First-principles data

At the r2SCAN+rVV10 level, hexagonal titanium(0001) deposited on orthorhombic GeAsSe(001) shows a smallest cross-interface atomic separation of 2.43 Å and an interface dipole (ID) of -0.288 eV.
According to HSE06 with spin-orbit coupling where it matters, over all directions, MgHgSn2P4 (No. 82) has a me* of 0.11 m_e.
According to r2SCAN+rVV10, Cu(001) on Ta2C(01−11) (anti-CdI2 structure) has an ideal work of separation (W_sep) of 3.41 J/m², a work of adhesion (capped at twice the metal surface energy) of 3.41 J/m², a contact angle θ of 46.4 degrees and a vertical distance across the interface of 1.99 Å.
At the HSE06 with r2SCAN's spin-orbit shift level, monolayer cadmium chloride stacked on monolayer bismuth telluride shows a calculated band gap of the top layer of 5.39 eV.
At the r2SCAN+rVV10 level, P4/nmm TaMoN(001) on Im-3m W(100) shows a separation work of 5.29 J/m², a smallest cross-interface atomic separation of 2.04 Å and a CPD of -1.35 eV.
At the r2SCAN+rVV10 level, cubic dititanium carbide (100) deposited on cubic gold(100) shows a separation work of 2.71 J/m², a smallest cross-interface atomic separation of 2.34 Å and a CPD of -1.33 eV.
According to r2SCAN+rVV10, Fd-3m Si(111) on Cmcm InBr(010) has a separation work of 0.970 J/m², a smallest cross-interface atomic separation of 2.56 Å and an interface dipole (ID) of 0.701 eV.
At the r2SCAN+rVV10 level, tetragonal CsAuCl3(112) deposited on tetragonal copper gallium sulfide (110) shows a separation work of 0.441 J/m², a smallest cross-interface atomic separation of 2.34 Å and an interface dipole (ID) of 0.299 eV.
According to r2SCAN+rVV10, the Nb2CS2/ML hafnium disulfide junction has a rigid work of separation of 0.273 J/m², an out-of-plane spacing between the 2D layer and the electrode of 3.28 Å, a work function Φ of the contact of 5.70 eV and a shift of the vacuum level caused by the 2D overlayer of -0.0233 eV.
At the r²SCAN level, the SrTi/hafnium oxide interface (remark: a learned potential made the glass; this method failed a lab check: effective work function on HfO₂) shows an EWF of 3.26 eV.
At the r2SCAN+rVV10 with HSE06 band edges level, the cubic triiron silicide (100)/tetragonal lead titanate (100) interface (remark: this method failed a lab check: a barrier's change between two metals on one substrate) shows an n-SBH of 0.878 eV and a p-SBH of 1.98 eV.
According to r2SCAN+rVV10 with HSE06 band edges, I4/mmm TiAl3(001) on I4/m CsAgO(110) (remark: this method failed a lab check: a barrier's change between two metals on one substrate) has an n-SBH of 0.414 eV and a p-SBH of 2.32 eV.
According to r²SCAN, a film of potassium on indium phosphide (001) has an interfacial energy γ of -0.255 J/m².
At the r2SCAN+rVV10 level, orthorhombic Cd2GeAs4(001) deposited on monoclinic lutetium niobate (010) shows a separation work of 0.445 J/m², a smallest cross-interface atomic separation of 3.03 Å and an interface dipole (ID) of -0.525 eV.
According to r²SCAN, ZnGaAlO4 (No. 74) has a volume per atom of 9.9 Å³/atom.
According to r2SCAN+rVV10 with HSE06 band edges, a trigonal Cs2PtC2(10-10)/cubic zinc sulfide (110) stack has a VBM of the film relative to the substrate of 3.89 eV and a CBM of the film relative to the substrate of 2.00 eV.